Simulation summary

MACE-MPA-0 (machine-learned potential) gives Mg4MnO5 (space group No. 166) (+1.6% uniaxial strain along [0001]) an elastic strain energy of 2.210 meV atom⁻¹ and a longitudinal stress in uniaxial tension (+) or compression (−) of 4.432 GPa.
SevenNet-l3i5 (machine-learned potential) predicts that Sc5AlN6 (space group No. 12) (+2% biaxial strain in the (001) plane) has an elastic strain energy of 11.96 meV atom⁻¹ and an average in-plane stress (tensile positive) of 8.416 GPa.